AuO2 (I41/amd), (001) surface, 9.5 Å film by r2SCAN → average DOS within approximately ±0.2 eV of the Fermi level 0.804 states/eV per atom
YB12 (Fm-3m), (001) surface, 11.2 Å film by LDA → average DOS within approximately ±0.2 eV of the Fermi level 0.173 states/eV per atom
PdPtSi (C2/m, No. 12), (010)-oriented surface, 3.9 Å thick layer by PBE → average DOS within approximately ±0.2 eV of the Fermi level 0.479 states/eV per atom
CuPtCo (P3m1, No. 156), (112̄0)-oriented surface, 4.0 Å thick layer by PBEsol → average DOS within approximately ±0.2 eV of the Fermi level 1.264 states/eV per atom, spin polarization near E_F -62.17 %, maximum site-projected spin moment 2.006 Bohr magnetons
dititanium carbide (Ti₂C) (R3̄m, No. 166), (112̄0)-oriented surface, 7.6 Å thick layer by LDA → average DOS within approximately ±0.2 eV of the Fermi level 1.065 states/eV per atom
ordered ZrSi₀.₅Ge₀.₅ (P2₁/m, No. 11), (010)-oriented surface, 3.9 Å thick layer by PBE → average DOS within approximately ±0.2 eV of the Fermi level 0.691 states/eV per atom
CrMoC₂ (P3̄m1, No. 164), (101̄0)-oriented surface, 9.7 Å thick layer by revPBE (remark: doubtful) → average DOS within approximately ±0.2 eV of the Fermi level 0.533 states/eV per atom
BiPbAg₂Li₄ (R3m, No. 160), (112̄0)-oriented surface, 7.1 Å thick layer by PBE+D3(BJ) (remark: doubtful) → average DOS within approximately ±0.2 eV of the Fermi level 0.390 states/eV per atom
IrLaGe₃ (I4mm, No. 107) by PBE → average DOS within approximately ±0.2 eV of the Fermi level 0.316 states/eV per atom
ordered Zr₀.₅Ti₀.₅Ge (P6̄m2, No. 187), (112̄0)-oriented surface, 4.0 Å thick layer by LDA → average DOS within approximately ±0.2 eV of the Fermi level 1.082 states/eV per atom
NbTa₂C₃ (Immm, No. 71), (001)-oriented surface, 9.5 Å thick layer by PBEsol → average DOS within approximately ±0.2 eV of the Fermi level 0.400 states/eV per atom
W₂Ta₂CN₃ (Imm2, No. 44), (100)-oriented surface, 7.3 Å thick layer by r2SCAN → average DOS within approximately ±0.2 eV of the Fermi level 0.441 states/eV per atom
MoNbSe₄ (Cm, No. 8) by r2SCAN+rVV10 → average DOS within approximately ±0.2 eV of the Fermi level 0.541 states/eV per atom
ordered Zr₀.₂Ti₀.₈N (Immm, No. 71), (001)-oriented surface, 15.3 Å thick layer by PBE → average DOS within approximately ±0.2 eV of the Fermi level 0.459 states/eV per atom
beta-LiPb (Pm-3m), (110) surface, 12.4 Å film by r2SCAN+D3(BJ) (remark: doubtful: the k-mesh, or the interpolation on it, may be too coarse) → average DOS within approximately ±0.2 eV of the Fermi level 0.247 states/eV per atom
LiNiCdIn (F-43m), (110) surface, 6.8 Å film by PBEsol → average DOS within approximately ±0.2 eV of the Fermi level 0.503 states/eV per atom